Simulation summary

r2SCAN predicts that MnAgSe<sub>2</sub> (space group P3m1, trigonal) has an average volume per atom of 22 A^3/atom.
r2SCAN gives YRh4B4 (space group P42/n) a ⟨q<sub>Bader</sub>⟩(Y) of 1.88 e, a ⟨q<sub>Bader</sub>⟩(Rh) of -0.42 e and a ⟨q<sub>Bader</sub>⟩(B) of -0.04 e.